[r2SCAN on r2SCAN+rVV10 geometries] hydroxylated (-111) surface of monoclinic HfO2 with 2.3 terminal and 2.3 bridging OH groups per nm², C atom (bonded to 2 O and C, and to O of the surface) of intact adsorbed CF3COOH, adsorbed at a surface density of 0.76 × 10¹⁴ per cm² (remark: at best metastable, as a reacted form is lower; a bond of the surface opens): atoms-in-molecules (AIM) charge on C in the ground state = 1.74 e, net Bader charge of the core-ionized carbon atom, core-hole charge included = 0.54 e, adsorbate Bader electron gain in the core-hole state (overstates charge transfer) = 0.69
[rev-vdW-DF2] I–Si bond scission of SiI* to I* + Si* over Cu(111) (remark: the saddle is mainly another motion than the bond's breaking): Si-I bond length in the transition state (breaking bond) = 2.54 Å, rigid-slab imaginary frequency at the first-order saddle point, given as a positive number = 30 cm^-1, Q_ads^TS (Bader, net) = 0.14 e, zero-point energy correction to the forward activation energy = -0.01 eV
[r²SCAN] interstitial hydrogen in amorphous indium gallium oxide (In:Ga = 1:5), +1 charge state, OH with O bonded to Ga×2 (1.88/2.03 Å), d(H···O) = 1.93 Å to the next O (remark: a learned potential made the glass; this method's wavenumbers just missed their lab check): harmonic ν(O-H) = 3688 cm^-1, O–H distance = 0.966 Å, QTAIM charge of H = 0.60 e
[r2SCAN+rVV10] half-monolayer (2×1) phase of O in triply coordinated sites on Mo(110), surface Mo atom (bonded to O and 10 Mo, and to C of the adsorbate; 1.0 Å below the adsorbate-free surface's top heavy atom) beside reacted ZnEt2 (split into C2H5Zn (on Mo) and C2H5 (on Mo)), adsorbed at a surface density of 0.89 × 10¹⁴ per cm² (remark: other products may be lower): internuclear distance of the molybdenum-oxygen bond = 2.07 Å, shortest Mo-Mo bond distance = 2.57 Å, longest Mo-Mo bond distance = 3.26 Å, interatomic distance of the Mo-C bond (substrate to adsorbate) = 2.26 Å
[binary-encounter-Bethe (BEB) theory on Hartree-Fock orbitals with an ωB97M-V threshold] gaseous GaFCl2, name: dichlorofluorogallium (remark: not checked against measurements): total electron impact ionisation cross-section at 200 eV = 7.44 Å², total electron impact ionisation cross-section at 500 eV = 4.66 Å², total electron impact ionisation cross-section at 1000 eV = 2.93 Å²
[rev-vdW-DF2//r2SCAN+rVV10] SiH3(NEt2) adsorbed on α-cristobalite SiO2(101) with 4.9 single silanols per nm², molecular adsorption, coverage 0.61 nm⁻² (remark: the same calculation in r2SCAN+rVV10 missed its lab check): adsorption energy (negative if bound) = -0.80 eV
[r²SCAN] AlIr (Pm-3m), isolated 0.64 nm thick (110) slab, thickness: 3 atomic layers, top-side adsorbate: ordered F at 7.9 atoms/nm², temperature: 300 K, transport direction: [001] (remark: not checked against measurements): ballistic conductance per unit width at E − E_F = -0.2 eV = 6.83 G₀/nm, ballistic conductance per unit width at E − E_F = -0.1 eV = 7.18 G₀/nm, ballistic conductance per unit width at E − E_F = +0.1 eV = 6.55 G₀/nm, ballistic conductance per unit width at E − E_F = +0.2 eV = 6.32 G₀/nm
[PBE0-D3(BJ)//ωB97X-D3(BJ)] intermediate complex in the ligand exchange MoF5 + Al(CH3)3 → Mo(CH3)F4 + Al(CH3)2F in the gas phase, doublet, with both the old and the new bonds, off the path (remark: not checked against measurements): enthalpy at 298 K with respect to the infinitely separated reactants = -135.7 kJ/mol
[transition-state theory on ωB97M-V//r2SCAN+rVV10] a-Si3N4 slab terminated by NH2 (4.3 nm⁻²) and NH (4.3 nm⁻²), reaction [C4H10N]H* + HfCp(NMe2)3 → [C4H10N]Hf(C5H5)(NMe2)2* + HNMe2 (HfCp(NMe2)3 = (cyclopentadienyl)tris(dimethylamido)hafnium) at a full inhibitor layer of butylamine (bound by BuNH2 → C4H11N*; 1.7 per nm²), less one molecule per cell,, surface cell area 1.16 nm², p = 10 Pa (remark: not checked against measurements; its edge-sharing tetrahedra may be unusually reactive; one patch of a glass that a learned potential made; the slab has a lower form; with estimated vibrations): log10 of the net rate per site in s⁻¹ at 150 °C, ignoring competing reactions = 2.8, log10 of the net rate per site in s⁻¹ at 250 °C, ignoring competing reactions = 1.7, log10 of the net rate per site in s⁻¹ at 350 °C, ignoring competing reactions = 0.9
[HISS] w-aluminum nitride, interstitial hydrogen, spin magnetic moments of 0 and 1 μB in charge states +1 and 0, respectively, metastable in charge state 0 (remark: one charge is never the lowest (negative U); this method missed its lab check): ε(0/+) − E_v = 5.64 eV, E_c − ε(0/+) = 0.98 eV
[HSE06] 4H-SiC (P63mc), interstitial Ta, in its lowest form at each charge (remark: it may have changed its form; not checked against measurements): (+2/+1) charge transition level above the VBM at +2% biaxial strain in the (001) plane = 1.380 eV
[harmonic transition-state theory on optB88-vdW//rev-vdW-DF2] reaction Ru(chd)(CO)3* + O* → Ru(cyclo[CH2CHCHCHCHCH])(CO)3* + OH* on Ru(0001) precovered with 7.5 O per nm², 1.59 nm² cell, chd: 1,3-cyclohexadiene (remark: the same calculation in rev-vdW-DF2 missed its lab check on clean surfaces' barriers; may be too fast, as any rise to the separated fragments isn't counted): log10(k_f/s⁻¹) at 200 °C, per site at unit coverages = -0.7, log10(k_f/s⁻¹) at 300 °C, per site at unit coverages = 1.9, log10(k_f/s⁻¹) at 400 °C, per site at unit coverages = 3.7
[r²SCAN] low-density a-InGaZnO4 (ρ = 4.75 g/cm³), O atom (bonded to 1 Ga and 2 Zn; 3.45 Å from the defect) at interstitial H (charge +1; as a hydroxyl; nearest metals Zn at 2.4 Å, Zn at 2.4 Å, Ga at 2.7 Å, In at 2.9 Å and Zn at 3.4 Å) (remark: not checked against measurements; a learned potential made the glass; without the cell's charged background, about 0.2 eV higher per unit of positive charge; with the core hole its sign may differ): initial-state O 1s binding energy relative to the average for oxygen in the defect-free film = 0.32 eV, initial-state O 1s core-level binding energy shift relative to the same atom in the defect-free structure = 0.34 eV
[r2SCAN+rVV10//rev-vdW-DF2] SiH3N(C(CH3)(NCH3))(CH3)* on CoSi2(111) (Si-terminated) (remark: the same calculation in rev-vdW-DF2 missed its lab check on binding energies): ΔG of adsorption at 200 °C and a pressure of 10 Pa, harmonic adsorbate model = 0.27 eV, ΔG of adsorption at 300 °C and a pressure of 10 Pa, harmonic adsorbate model = 0.57 eV, ΔG of adsorption at 400 °C and a pressure of 10 Pa, harmonic adsorbate model = 0.87 eV
[LAK on r2SCAN geometries] amorphous In-Ga-O with In:Ga = 1:2, O atom (bonded to 2 Ga; to 1 In and 2 Ga without the defect; 1.58 Å from the defect) at interstitial H (charge +1; as a hydroxyl; nearest metals Ga at 2.3 Å, In at 2.5 Å, Ga at 2.7 Å, Ga at 2.8 Å and In at 3.1 Å) (remark: such values missed their lab check; a learned potential made the glass): C_Q(¹⁷O) = -5.15 MHz
[harmonic transition-state theory on rev-vdW-DF2] reaction Co(acac)2* → Co(CH3C(O)CHC(CH2)O)(acac)* + H* on Al/Co-terminated CoAl(110), acac: acetylacetonate (remark: this method missed its lab check on barriers; the program warned about an electronic state): log₁₀(k_−1/s⁻¹), reverse step, per site with θ = 1 for each reacting adsorbate, T = 300 °C = 5.0
[ωB97M-V//ωB97X-D3(BJ)] the gas-phase dissociation AlMe(PH3)⁻ → Al(PH3)⁻ + CH3 (remark: not checked against measurements; more diffuse functions might bind the anion more; the ion is at best metastable): ΔE of dissociation at 0 K = 2.55 eV
[r²SCAN] diamond cubic silicon, defect pair of interstitial carbon and interstitial fluorine, ground-state structure at each charge state q: defect relaxation volume for q = 0 = 16.0 Å3, lowest (most negative or least positive) strain derivative of the formation energy among defect orientations, (001) biaxial tension, q = 0 = -196 meV/%, largest (most positive or least negative) strain derivative of the formation energy among defect orientations, (001) biaxial tension, q = 0 = 26 meV/%, strain derivative of the defect formation energy for uniaxial stress along [110] (tensile strain positive), charge state 0, minimum over defect orientations = -116 meV/%, dE_f/dε for uniaxial stress ∥ [110] (ε > 0 in tension, q = 0, max. over orientations) = 53 meV/%
[ωB97X-D3(BJ)] gaseous TeCl(NHMe), name: chloro(methylamido)tellurium: Hirshfeld charge of the tellurium atom = 0.25 e, Hirshfeld charge of the chlorine atom = -0.20 e, Hirshfeld charge on the methylamido ligand = -0.05 e
[optB88-vdW//rev-vdW-DF2] Al(acac)(CH3)2* on Rh(211), acac: acetylacetonate (remark: the same calculation in rev-vdW-DF2 missed its lab check; some starts fell apart, so it may be short-lived): adsorption energy E_ads (negative = bound) = -2.16 eV, formation energy referenced to solid Al and gas-phase CH4, H2O and H2 = 2.15 eV
[scalar-relativistic PBE0] two-atom system of uncharged Se and Os in free space, lowest-lying state found, measured from the free-atom dissociation limit (remark: not checked against measurements): pair potential V(r) at r = 0.8 Å = 526.6 eV, pair potential V(r) at r = 0.9 Å = 323.4 eV, pair potential V(r) at r = 1 Å = 201.9 eV
[PBEsol ΔSCF on r2SCAN geometries] MIM structure with a monoclinic ZrO2(010) dielectric, TiN(001) electrodes and 5.5 × 10¹⁴ cm⁻² of excess O, O atom (bonded to 1 Ti at 2.01 Å and 3 Zr at 2.30 to 2.48 Å; 4.0 Å from the defect's centre; 2.1 Å into the monoclinic ZrO2(010) from the electrode's outer plane) at an O vacancy (2.0 Å into the monoclinic ZrO2(010) from the electrode's outer plane) in a stack (remark: atoms' shifts narrowly missed their lab check; one small model of the interface; includes a wider rearrangement of the stack; atoms move off their sites; the defect has rebonded away from its first site; the oxide's binding energies are probably too high): O 1s core-level binding energy referenced to E_F and calibrated against one experimental peak = 530.05 eV
[r²SCAN] tungsten disilicide (WSi2) (I4/mmm), isolated 0.68 nm thick (110) slab, 3 layers of atoms, upper face decorated with ordered nitrogen adatoms at an areal density of 5.6 nm⁻² (remark: this method missed its lab check on elements' work functions): WF (avg. of top and bottom faces) = 4.92 eV
[PBE0-D3(BJ)] gas-phase reaction Mo(O)H4 → Mo(O)H3 + H: reactant Mo-H distance to the leaving group = 1.710 Å, Wiberg-Mayer bond order to the leaving group (total) = 0.74, relaxed stretching force constant of the bond being broken = 195 N/m, QTAIM charge of the leaving ligand in the reactant = -0.35 e, D_e to unrelaxed fragments = 297 kJ/mol
[rev-vdW-DF2] the reaction Ti(NH3)* → Ti(NH2)* + H* on N/Ti-terminated TiN(100) (remark: this method puts whole depositions too far uphill): reaction energy for separately adsorbed reactants and products = -0.34 eV
[ωB97M-V//ωB97X-D3(BJ)] gaseous RhBr2, name: rhodium dibromide: spin multiplicity of the ground state = 4
[PBEsol] HfAl3 (I4/mmm), Al randomly substituted for Hf, tetragonal D022, Hf-site defect fraction 25%, equivalent to 6.2 in every 100 lattice sites: minimum Hf–Hf nearest-neighbor distance = 3.79 Å, shortest Hf–Al distance = 2.73 Å, minimum Al–Al nearest-neighbor distance = 2.73 Å
[r2SCAN with semicore states] In2O3 (amorphous), In atom (bonded to 5 O at 2.06 to 2.23 Å), defect-free quenched configuration #3 (remark: such values missed their lab check, which had only other elements; a learned potential made the glass): C_Q (e²qQ/h) of ¹¹⁵In = 353 MHz
[harmonic transition-state theory on r2SCAN+rVV10//rev-vdW-DF2] AlBrI3(ads) → AlBrI2(ads) + I(ads) on Al-terminated Al3Ta(110) (remark: the same calculation in rev-vdW-DF2 missed its lab check on barriers; an earlier saddle may be higher): log₁₀(k_−1/s⁻¹), reverse step, per site with θ = 1 for each reacting adsorbate, T = 300 °C = 4.4
[r2SCAN+rVV10] wurtzite-type Al0.67Sc0.33N with charge-balanced vacancy concentrations of 4.17% on the cation sublattice and 4.17% on the N sublattice, fully relaxed, single Al30Sc16N46 SQS: a-axis lattice constant = 3.335 Å, lattice parameter c = 4.675 Å
[r2SCAN with semicore states] amorphous indium gallium zinc oxide with an atomic ratio of In:Ga:Zn = 1:3:6, Ga atom (bonded to 4 O at 1.84 to 1.90 Å), defect-free quenched configuration #2 (remark: such values missed their lab check; a learned potential made the glass): nuclear quadrupole coupling constant C_Q of ⁷¹Ga = 14.4 MHz
[PBEsol on HSE06 geometries] alpha-alumina, interstitial copper, charge 0, spin 1/2, about C1 symmetry, nucleus: Cu with 6 O at 2.01 to 2.35 Å and 2 Al at 2.12 to 2.28 Å, part of the defect, 2.12 Å from the atom with the most spin (remark: not checked against measurements; this charge is never the stable one): copper-63 quadrupolar coupling constant = -10.4 MHz